DFT results

1. Tl8In6Se11 (space group Cm): HSE06+D3 calculated band gap 1.3 eV
2. Co3Ag3Sb4 (space group P21/m): r2SCAN+rVV10 calculated band gap 0.0 eV